DFT results

[WC] SnSiO4 (space group Cmmm), point defect v_Si^×, periodic cell with 24 atoms: cell spin magnetic moment = 3.989 μ_B, highest spin moment of any atom = 0.553 μ_B
[WC] Ta2HfC3 (space group P-3m1), (10-10) slab, 11.0-Å-thick slab (remark: doubtful: it includes the strain energy of another functional's geometry): E_surf = 4.14 J/m2
[HSE06@PBE] SnPb2S2Se (space group P3m1), biaxially strained by +1% in the (0001) plane: calculated largest energy gap near the Fermi level = 0.473 eV, calculated energy separation between the highest filled and lowest empty states = 0.473 eV
[DFT-PBE] Nb2CN (space group P-6m2), point defect Sb_Nb, 5.56% Sb-doped: D(E) averaged from about 0.4 eV below to about 0.4 eV above EF = 0.476 states/eV per atom
[DFT-PBEsol] TiAl2MgO6 (space group P-3m1), point defect Li_Mg, 1-in-4 replacement: ΔE_sub = 4.04 eV
[DFT-r2SCAN] NbTaN (space group P31m), point defect O_N (site 1 of 2), 1-in-9 replacement: a-axis lattice constant = 5.297 Å, c-axis lattice parameter = 4.972 Å, ⟨d⟩ from the doped site to its 6 NNs = 2.199 Å, atomic volume change ΔΩ/Ω0 = 0.179 %
[DFT-r2SCAN] GaIn3PSb3 (space group Amm2), point defect In_Ga^×, periodic cell with 32 atoms: mean radial displacement of the defect's first coordination shell (positive outward) = 0.134 Å, maximum host-atom displacement Δr_max = 0.145 Å
[DFT (LDA)] AlGa2P2As (space group P3m1), point defect P_As^×, 24-atom supercell, referenced to the pure elements: energy of formation = -0.32 eV
[MACE-MPA-0 (machine-learned potential)] Al4CuMgO8 (space group F-43m), point defect v_Al^×, 28-atom supercell, referenced to the pure elements: energy of formation = 10.66 eV
[PBE+D3] 1T-tin diselenide (space group P-3m1), ultrathin sheet, 4-layer-thick film: VBM depth below vacuum = 6.07 eV
[DFT-PBEsol] Si2CGe (space group P-4m2), (100) slab, 12.2-Å-thick slab (remark: doubtful): work function φ = 4.44 eV
[PET-OMat-S (machine-learned potential)] CsCl-type ruthenium aluminide, point defect v_Al^×, 32-atom cell, Ru-rich growth conditions: energy of formation = 2.82 eV
[SCAN] tetragonal silver gallium sulfide, (110) slab, 8.2-Å-thick slab: VBM depth below vacuum = 6.22 eV
[PBEsol+D3(BJ)] In2TeSe (space group R3m), ultrathin sheet, 2-layer-thick film (remark: doubtful): VBM depth below vacuum = 4.54 eV
[DFT-PBEsol] gallium oxide (Ga2O3), (0001) slab, approximately 9 Å thick: a-axis lattice constant = 5.006 Å, mean nearest-neighbour (NN) spacing = 1.879 Å, vertical height h between the lowest and highest atoms = 6.849 Å
[DFT-r2SCAN] nickel subsulfide (Ni3S2) (space group R32), (0001) slab, 7.1-Å-thick slab: D(E) averaged from about 0.2 eV below to about 0.2 eV above EF = 0.971 states/eV per atom